DFT results

With optB86b-vdW, we obtain for Sn2AsTe in R-3m, rhombohedral a volume of 27.6 Å³ per atom.
Calculations on Ru2Pt in P63/mmc, hexagonal with PET-OMAD-S (machine-learned potential) yield a volume of 13.9 Å³ per atom.
Calculations on PbSiGe6 in I-4, tetragonal ((001) plane strained biaxially by +3%) with GFN1-xTB (tight binding) yield a volume of 26.4 Å³ per atom.
Calculations on CdSb2 in P43212, tetragonal with r2SCAN+D3(BJ) yield a volume of 35.3 Å³ per atom.